We ran LC-ωPBE-D3(BJ)/SMD//B3LYP-D4 on hydrolytic Si–O bond scission of Si(OH)₃-OH by H₃O⁺ in aqueous acid (microsolvated by 6 extra waters, 1 mol/L etchant, associative route) (remark: this method missed its lab check; the change with temperature is unreliable; probably too high, as the hydronium must stay beside the bond) and found that its log10 of the Eyring rate constant per bond (s⁻¹) at 80 °C and 1 M etchant is 1.3 and its log10 of the Eyring rate constant per bond (s⁻¹) at 160 °C and 1 M etchant is 1.5.
When thermal ALD of ZrAl3 on Al-terminated D023-ZrAl3(110) from Zr(CH3O)(MeCp)2(CH3), then Al(N(CH3)2)3, then H2 (doses: 10 Pa for 2 s then 100 Pa for 10 s then 100 Pa for 10 s, with 5 s purges) is calculated with a mean-field microkinetic model on RPBE//rev-vdW-DF2 (worse than guessing on published processes) (remark: this model missed its lab check; the model has no sink for the precursor's carbon, so any that stays limits growth; saturation is unsure, as dense layers rebuild the surface; the cycles deposit an excess of the co-reactant's metal; the co-reactant alone keeps depositing its own metal; not yet steady), the net Al GPC at 300 °C is 2.0 atoms/nm² and the net Zr GPC at 300 °C is 0.00 atoms/nm².
We ran PBEsol on HSE06 geometries on a substitutional niobium impurity at the zirconium site (NbZr) in monoclinic ZrO₂ (charge 0, spin 1/2, about C1 symmetry, nucleus: O with 3 Zr at 2.16 to 2.28 Å and 1 Nb at 2.17 Å, 2.17 Å from the atom with the most spin) and found that its isotropic hyperfine interaction with the oxygen-17 nucleus is 2.16 MHz, its electron–nuclear dipolar coupling constant T for ¹⁷O (A∥ = A_iso + 2T) is -3.55 MHz, its ¹⁷O nuclear quadrupole coupling e²Qq/h is -1.08 MHz and its N↑ − N↓ in the atom's Voronoi cell is 0.034 electrons.
We ran LAK on r2SCAN geometries on a Zn atom (bonded to 4 O at 1.90 to 2.06 Å) in amorphous Ga-Zn-O with Ga:Zn = 2:1 (undefected host, quenched structure no. 8) (remark: such values missed their lab check; a learned potential made the glass; the sign means little, as η is near 1) and found that its zinc-67 quadrupolar coupling C_Q is -14.4 MHz.
When the reaction Ti(NMe2)4 → Ti(NMe2)3* + NMe2* (dissociative adsorption) on O-precovered W(110) (0.5 ML, 3-fold hollows, 2×1 overlayer) (periodic surface cell, 1.13 nm²) is calculated with r2SCAN+rVV10, the TS bond length of the Ti–N bond that is cleaved is 2.61 Å and the lower bound on the imaginary frequency of the transition state is 139 cm^-1.
When C on O's site next to Ti on Hf's site in HfO2 [Pca21] (charge -1, spin 1/2, on the O site with 3 Hf at a mean 2.10 Å, about C1 symmetry, nucleus: O with 3 Hf at 2.04 to 2.14 Å, 2.73 Å from the atom with the most spin) is calculated with PBEsol on HSE06 geometries (remark: this charge is never the stable one; the electron may be partly the host's own), the isotropic hyperfine interaction with the oxygen-17 nucleus is -14.1 MHz, the electron–nuclear dipolar coupling constant T for ¹⁷O (A∥ = A_iso + 2T) is -6.74 MHz, the ¹⁷O nuclear quadrupole coupling e²Qq/h is 1.50 MHz and the N↑ − N↓ in the atom's Voronoi cell is 0.046 electrons.
When gaseous VCl3(NEt2) (name: trichloro(diethylamido)vanadium) is calculated with binary-encounter-Bethe (BEB) theory on G0W0 levels//ωB97X-D3(BJ) (remark: not checked against measurements), the total electron ionization (EI) cross-section maximum is 27.5 Å² and the electron energy at the ionization cross section maximum is 74 eV.
When a vacancy–zinc defect pair (VO–ZnCu) in cuprite Cu₂O (charge -1, atom: O with 3 Cu at 1.84 to 1.86 Å and 1 Zn at 2.01 Å, 2.0 Å from the defect) is calculated with r2SCAN ΔSCF (remark: such values missed their lab check; less sure, as charge may have moved towards the hole), the O 1s BE shift vs. pristine crystal is -0.95 eV and the screening contribution to the O 1s binding-energy shift with respect to the pristine crystal is -0.27 eV.
When an O atom (neighbours Ga at 1.86 Å (which has 4 O), Ga at 1.91 Å (4 O), Ga at 1.93 Å (4 O)) in amorphous 1:3:2 indium-gallium-zinc oxide (quenched structure 5, no defects, broadening of 1 eV, energy axis shifted so the ZnO peak matches experiment) is calculated with r2SCAN with half a core hole (remark: such values missed their lab check; a learned potential made the glass), the rising-edge energy at 0.25 Mb in the O K-edge absorption spectrum is 533.20 eV, the centre of gravity of the oxygen K-edge X-ray absorption spectrum over 528–548 eV is 539.25 eV and the O K-edge XAS peak position (only peak) is 538.3 eV.
We ran r2SCAN+rVV10 on the band of the skeletal bend at CH bonded to two C and Ir (mixed with the C-C stretch of CH3 bonded to C; the lower in wavenumber of 2 such; one mode per cell) at the reacting site after the step Pt(MeCp)Me3 → Pt(MeCp)Me2* + Me* on clean Ir(111) (supercell cross-section 1.0 nm²) (remark: not checked against measurements; other bonds also changed, which the equation doesn't show; the product may have lower forms) and found that its infrared band strength per cell for out-of-plane polarisation is 0.0 km/mol.
When Mg on Si's site next to interstitial F in 4H-SiC [P63mc] (on the quasi-cubic site of Si, net spin 2 μB at charge +1 and 1 μB at charge 0) is calculated with HISS (remark: the spin is unsure; such values missed their lab check), the vertical emission energy for radiative capture of an electron by the defect in charge state +1 is 2.33 eV, the E_opt (vertical), electron photoionization to the conduction band from charge 0 is 3.45 eV, the vertical transition energy for radiative hole capture, initial charge state 0 is 0.23 eV and the vertical hole photoionization energy of the defect in charge state +1 is 1.35 eV.
When a zirconium–calcium defect pair (ZrAl–CaAl) in wurtzite AlN (charge 0, atom: Zr with 5 N at 2.00 to 2.82 Å, part of the defect) is calculated with PBEsol ΔSCF on r2SCAN geometries (remark: such values missed their lab check, which had only other elements), the ΔEB(Zr 3d) relative to Zr_Al (q = +1) is -0.73 eV.
We ran rev-vdW-DF2 on a heterostructure of monolayer PtS₂ on polar monolayer CuGaP₂Se₆ (√3×√3-on-1×1 heterostructure, rotation angle θ = 30°, misfit strain in the polar layer, which is polarized toward the PtS₂ on its Cu-containing side) (remark: not checked against measurements; the polarity is only the starting one, as the polar layer doesn't keep both) and found that its absolute VBM position (referenced to the vacuum above) is -5.525 eV and its conduction band minimum relative to the top vacuum level is -4.872 eV.
We ran HSE06-D3(BJ)//r2SCAN+rVV10 with a CCSD(T) cluster correction on the etch step (*O)SiF3 + HF(g) + H2O(g) → *OH + H2O(g) + SiF4(g) (HF breaking the last Si-O back bond, with H2O as the proton's relay; once the site has reacted with 2 HF) on α-cristobalite SiO₂(101) with 4.9 NH₂ per nm² (supercell cross-section 1.63 nm²) (remark: r2SCAN+rVV10 missed its lab check on barriers; a higher saddle may lie on the way; a lower path may exist; a proton is already shared or passed in the adsorbed state; the saddle covers only a later part of the step; the surface is metastable, as it has a lower form) and found that its intrinsic activation barrier (referenced to the adsorbed reactants) is 0.94 eV.
When Co hopping along the Cu/TiN coincidence interface (Cu(111) ∥ TiN(111), N-terminated) (4:3 coincidence cell, rotation angle 30°, TiN strained by -2.4% and -2.4%) is calculated with RPBE (remark: the same calculation in r2SCAN missed its lab check; an idealized interface), the Arrhenius activation energy for diffusion along [1̄01], including any point-defect formation term is 0.98 eV, the Arrhenius activation energy for diffusion along [12̄1], including any point-defect formation term is 0.98 eV, the activation energy in the easiest direction minus the bulk value is -0.86 eV and the ΔQ + E_seg for the direction of lowest activation energy, with ΔQ = Qgb − Q_bulk is -1.17 eV.
When a Zn atom (with a share of the trapped electrons; neighbours O at 2.00, 2.06 and 2.16 Å; nearest metal Ga at 2.45 Å; 2.4 Å from the defect) at an O vacancy holding one H (charge -1; as H on metal; the missing O was bonded to 2 In and 2 Zn; nearest metals In at 2.2 Å, In at 2.3 Å, Zn at 2.4 Å, Ga at 2.9 Å and Zn at 3.0 Å) in amorphous 2:1:3 indium-gallium-zinc oxide is calculated with LAK ΔSCF on r2SCAN geometries (remark: not checked against measurements; a learned potential made the glass; it may ionize in a larger cell; metals trap two of the electrons, and in HSE06 such forms are almost never as stable as charge +1; without the cell's charged background, about 0.2 eV higher per unit of positive charge), the EB(Zn 2p) − ⟨EB(Zn 2p, defect-free film)⟩ is -0.01 eV.
We ran DFT-r2SCAN on wurtzite ZnO with Na on 16.7% of the cation sites and Ga on 16.7% of the cation sites (stress-free, one quasi-random Zn32Na8Ga8O48 cell, uniform polarization reversal through the layered hexagonal structure) (remark: not checked against measurements) and found that its barrier height for polarization switching is 74.2 meV per formula unit, its end-point energy difference of the switching path (final minus initial) at fixed dopant arrangement is -4.0 meV per formula unit and its spontaneous polarization Ps (half the switched charge along c) is 81.7 μC/cm2.
We ran DFT-r2SCAN on a V_O defect in the vicinity of the polar-face 4H-SiC/nitrided SiO₂ interface (0.4 Å into the amorphous SiO2 from interface 1, the Si face, (0001), of 4H-SiC against nitrided SiO2, total charge 0, reaction: Si-Si + HF → Si-F + H-Si) (remark: one path at one site in one model; may include a change elsewhere in the stack; not checked against measurements) and found that its activation energy of the forward reaction is 0.99 eV, its ETS − EFS is 2.45 eV and its energy of reaction (final minus initial state) is -1.46 eV.
When a Cl atom (in ClOS; bonded to S) of reacted SOCl2 (split into ClOS (on Si) and Cl (on Si)) on Si(111), with one H on each top Si atom (coverage 0.87 per nm²) is calculated with r2SCAN ΔSCF on r2SCAN+rVV10 geometries (remark: not checked against measurements; other products may be lower; less sure, as electrons probably drifted into a level that the hole pulls down), the chemical shift ΔEb of the chlorine 2p3/2 binding energy relative to chlorine bonded to sulfur in SOCl₂ vapour is -1.83 eV and the final-state effect on the Cl 2p3/2 core-electron binding energy shift from Cl bonded to S in gaseous SOCl₂ is -1.45 eV.
When cyclo-CH₂CH₂CH₂CH₂CH₂CH₂ adsorbed on Rh(100) is calculated with detailed balance with unit sticking on rev-vdW-DF2 (remark: this method missed its lab check on binding energies), the log₁₀ of the desorption rate coefficient in s⁻¹ at 200 °C is 7.4, the log₁₀ of the desorption rate coefficient in s⁻¹ at 300 °C is 8.7 and the log₁₀ of the desorption rate coefficient in s⁻¹ at 400 °C is 9.6.
When the S_O defect near the amorphous HfO₂/1L MoS₂ interface (within a-HfO₂, 0.9 Å beyond interface 2, first shell of 3 Hf) is calculated with HISS (remark: one site in one model; shallow levels aren't counted; a nearby site is lower; a lower state of another sort isn't counted; includes a wider rearrangement of the stack; a more oxidized form may be more stable), the stable charge state with the Fermi level at the VBM of monolayer MoS₂ is 6 e and the energetically favored charge state for a Fermi energy at the bottom of the conduction band of single-layer MoS₂ is 0.00 e.
We ran DFT-r2SCAN on B_Ga at the As core of the perfect 60° dislocation in GaAs [F4̄3m] (Burgers vector 1/2⟨110⟩, line along ⟨110⟩, glide plane (111), core structure: glide set, with a 5/7 ring and a single period, one defect per 16.0 Å of line) (remark: this method missed its lab check in Si) and found that its binding energy to the dislocation in charge state 0 (positive = attractive) is 0.62 eV.
We ran HSE06 on r2SCAN geometries on MgZnO₂:Mo (space group Pmc2₁) with Mo substituting 6.25% of Mg, [Mo_Mg] = 1.3×10²¹ cm⁻³ (ordered alloy, periodic array of neutral dopants, at the undoped r2SCAN lattice, site symmetry 1, no spin-orbit coupling) (remark: not checked against measurements; another form is close in energy, and other methods may prefer it) and found that its Fermi energy above the conduction band edge for jellium doping of the pure host to the same electron density is 1.144 eV.
We ran DFT-r2SCAN on La_Ti in a-Ti₃₈B₂₅N₃₇ (site-averaged) (remark: a learned potential made the glass) and found that its Bader charge on the La atom is 1.61 e, its volume enclosed by the zero-flux surfaces around La is 17.9 Å³, its magnetic moment of La is 0 μB and its distance between La and the closest atom is 2.29 Å.